formula, system, theory, remark, C_Q(¹¹⁵In) [MHz]
a-InGaZnO4 (cooling rate 270 K/ps), "In atom (bonded to 6 O; 2.67 Å from the defect) at an O vacancy holding two H (charge 0; as two H on metals; the missing O was bonded to 2 In, 1 Ga and 1 Zn; nearest metals Ga at 1.8 Å, In at 2.2 Å, In at 2.3 Å, Zn at 2.3 Å and In at 3.6 Å)", LAK on r2SCAN geometries, "such values missed their lab check, which had only other elements; a learned potential made the glass", -373